First-principles data

Task: estimate the CHGNet 0.3.0 (machine-learned potential) result for δ-Pd<sub>2</sub>Al<sub>3</sub> ([1-100] axis strained uniaxially by -1%).
Answer: atomic volume 16.3 A^3/atom

Q: What does PET-OMat-S (machine-learned potential) give for MnRu<sub>2</sub>Ga (space group R-3m, #166) (-1.5% (10-10) biaxial strain)?
A: The atomic volume is 13.2 A^3/atom.

Q: What does HSE06 hybrid DFT give for W<sub>6</sub>CoPtNi<sub>4</sub> (space group Amm2, #38) (-4.5% (100) biaxial strain)?
A: The DOS near E<sub>F</sub> (about ±0.4 eV) is 0.560 states/eV per atom, the E(ε) − E(0) is 119.0 meV atom⁻¹ and the mean in-plane stress σ<sub>∥</sub> (positive = tensile) is -31.90 GPa.

Task: estimate the DFT-LDA result for Pb3SnSeTe3 (space group R3m).
Answer: atomic volume 30.4 A^3/atom

Task: estimate the GGA-PBEsol result for Cu<sub>3</sub>Si (space group Fm-3m, #225) (using the Fe<sub>3</sub>Si cell parameters).
Answer: DOS near E<sub>F</sub> (about ±0.2 eV) 0.205 states/eV per atom, ⟨v<sub>F</sub>⟩ 11.46 10⁵ m/s, C<sub>11</sub> 250.4 GPa, C<sub>12</sub> 257.2 GPa and C<sub>44</sub> 147.0 GPa

Q: What does PET-OMAD-S (machine-learned potential) give for BaSr3SeTe3 (space group Amm2) (+1% biaxial strain in the (010) plane)?
A: The atomic volume is 36.5 A^3/atom.

Q: What does GGA-PBEsol give for Zn2HgS2Te (space group Imm2)?
A: The bulk modulus B<sub>0</sub> is 61 GPa.

Task: estimate the BLYP result for CsIF<sub>2</sub> (space group P6<sub>3</sub>/mmc, #194).
Answer: formation energy -2.12 eV/atom

Task: estimate the PBEsol+DMFT result for BaLaNiSbO<sub>6</sub> (space group Cm, #8) (at 4 GPa).
Answer: largest local d moment surviving at long times in the paramagnet 1.860 Bohr magnetons and highest instantaneous on-site magnetic moment of the d electrons 1.900 Bohr magnetons

In the lab, GeSeTe (β) shows a density of 5.2 g/cm³ (phase obtained by shock compression).
Task: estimate the HSE06 hybrid DFT result for GeSeTe (space group I2<sub>1</sub>2<sub>1</sub>2<sub>1</sub>, #24).
Answer: lattice parameter along the a axis 6.085 Å, cell parameter along the b axis 6.453 Å, unit-cell parameter c 9.959 Å, density ρ 4.743 g/cc and average distance from each atom to its closest neighbor 2.448 Å

Task: estimate the GGA-PBEsol result for V<sub>7</sub>Cr<sub>6</sub> (space group R-3m, #166) (+4.5% (0001) biaxial strain).
Answer: atomic volume 13.0 A^3/atom

Task: estimate the r2SCANh result for Bi<sub>2</sub>WO<sub>6</sub> (space group Aea2, #41) (-4.5% (001) biaxial strain).
Answer: calculated energy band gap 3.12 eV

Task: estimate the r2SCAN meta-GGA result for Ag2CoSiTe4 (space group I-42m).
Answer: DOS near E<sub>F</sub> (about ±0.2 eV) 0.211 states/eV per atom, degree of spin polarisation around E<sub>F</sub> -88.85 % and max. atomic spin moment m<sub>s</sub> 2.303 Bohr magnetons

Task: estimate the SevenNet-l3i5 (machine-learned potential) result for bixbyite In<sub>2</sub>O<sub>3</sub> (space group Ia-3, #206) (-1.5% (111) biaxial strain).
Answer: E(ε) − E(0) 4.306 meV atom⁻¹ and mean in-plane stress σ<sub>∥</sub> (positive = tensile) -3.421 GPa

Task: estimate the GGA-PBEsol result for CaIrRhO<sub>6</sub> (space group P-31m, #162) (using the SrIrRhO<sub>6</sub> cell parameters).
Answer: DOS near E<sub>F</sub> (about ±0.4 eV) 0.743 states/eV per atom, degree of spin polarisation around E<sub>F</sub> 6.12 % and max. atomic spin moment m<sub>s</sub> 0.637 Bohr magnetons

Q: What does GGA-PBEsol give for Ag<sub>2</sub>FeSiS<sub>4</sub> (space group Pc, #7) (AFM ↑↓↑↓)?
A: The DOS near E<sub>F</sub> (about ±0.4 eV) is 0.337 states/eV per atom, the max. atomic spin moment m<sub>s</sub> is 3.086 Bohr magnetons and the energy referenced to the calculation started from parallel spins is -8.751 meV per Fe atom.